formula  symmetry  method  volume [Å³ per atom]
Ti4CO  #10  vdW-DF2  13.3
Zr2CuAl  #47  MS-B86bl  18.1
MgZn2Hg3S5Se  #8  LDA  22.7
CuSc3As2Te2  #115  SevenNet-l3i5 (machine-learned potential)  29.9